Simulation summary

Compound  Case  Method  CBM deformation potential E_def [eV]
pyrite-type CdS2  temperature: 900, bands: hse06, carriers: electrons, doping: 19  strained cells' levels (r2SCAN, without spin-orbit coupling)  3.1